## Mg2Lu2Pt3 (R-3m, #166)
r²SCAN results
theoretical energy band gap: 0.00 eV

## HfFeAl5 (P4/mmm, #123)
rSCAN results
remark: doubtful: the average over energy may be far from the value at the Fermi level itself, and can even change the other way
DOS near EF (about ±0.2 eV): 0.365 states/eV per atom

## Ga4TeSe3 (P63mc), +1% uniaxial strain along [1-100]
r2SCAN+D4 results
hole effective mass mh* harmonically averaged over directions: 0.221 mₑ

## MgIn2SnN4 (I-42m), on the lattice of MgIn2GeN4
r²SCAN results
elastic stiffness coefficient c33: 205.9 GPa
elastic stiffness coefficient c44: 93.69 GPa
Poisson's ratio from the Hill-averaged bulk and shear moduli: 0.375
polycrystalline longitudinal sound velocity: 6.330 km s⁻¹
polycrystalline shear wave velocity: 2.829 km s⁻¹
θD^el: 397.8 K

## TiGe2O6 (P-31m, #162), fixed ZrGe2O6 cell
PBEsol results
Hill shear modulus: 109.5 GPa
Hill Young's modulus EH: 266.4 GPa
elastic stiffness coefficient c11: 323.6 GPa
elastic stiffness coefficient c12: 117.6 GPa
elastic stiffness coefficient c13: 73.89 GPa

## Mg2BeCd3Te6 (P3m1, #156), (0001) in-plane biaxial strain of -1.5%, no out-of-plane cell relaxation
PET-MAD-S 1.6 (machine-learned potential) results
E_strained − E_unstrained: 4.074 meV per atom
avg. in-plane stress (+ = tension): -1.375 GPa

## Fe2CoMn3 (P2/m, #10), (010) in-plane biaxial strain of -1.5%, no out-of-plane cell relaxation
PBEsol results
average nearest-neighbor distance: 2.384 angstrom
shortest Co–neighbor distance in the first coordination shell: 2.395 angstrom
maximum distance from Co to its first-shell neighbors: 2.423 angstrom

## MgSe (R-3m, #166)
LAK results
me*: 0.27 mₑ

## LiAgTlAlS4 (I-4, #82)
LMBJ results
hole effective mass mh* harmonically averaged over directions: 2.063 mₑ

## RbZnAuTe2 (Cmme), -2.4% biaxial strain in the (010) plane
HSE06 results
volume: 33.5 Å^3/atom

## Ti5Mo4Ru (P4/mmm, #123)
r2SCAN+rVV10 results
volume: 15.3 Å^3/atom

## CoNi3Si4 (R3), +3% biaxial strain in the (11-20) plane, other dimensions held
HSE06 results
DOS near EF (about ±0.2 eV): 0.181 states/eV per atom